Compound	System	Method	Ru-C bond distance to the departing ligand in the reactant complex [Å]	Total Wiberg-Mayer bond order to the dissociating ligand	Reciprocal of the compliance constant of the bond that breaks [N/m]	q_Bader(leaving ligand) in the reactant [e]	D_e (frozen fragment geometries) [kJ/mol]
gas-phase reaction Ru(CO)5 → Ru(CO)4 + CO	-	PBE0-D3(BJ)	1.942	0.80	254	-0.11	231
gas-phase reaction RuCp(allyl)(CO) → RuCp(allyl) + CO	-	PBE0-D3(BJ)	1.845	1.12	350	-0.23	269
gas-phase reaction Ru(CO)4(CNMe) → Ru(CO)4 + CNMe	CNMe: methyl isocyanide	PBE0-D3(BJ)	1.992	0.66	226	0.04	252
gas-phase reaction RuCpMe(CO)2 → RuCp(CO)2 + Me	-	PBE0-D3(BJ)	2.134	0.71	196	-0.22	277
gas-phase reaction Ru(vtms)(CO)4 → Ru(vtms)(CO)3 + CO	vtms: vinyltrimethylsilane	PBE0-D3(BJ)	1.935	0.79	240	-0.11	203
gas-phase reaction RuCpCl(CO)2 → RuCpCl(CO) + CO	-	PBE0-D3(BJ)	1.871	1.02	304	-0.11	225
gas-phase reaction Ru(CO)4(PMe3) → Ru(CO)3(PMe3) + CO	-	PBE0-D3(BJ)	1.922	0.84	256	-0.26	207
gas-phase reaction Ru(Me-amd)2(CO)2 → Ru(Me-amd)2(CO) + CO	Me-amd: N,N'-dimethylacetamidinato	PBE0-D3(BJ)	1.858	1.08	326	-0.18	249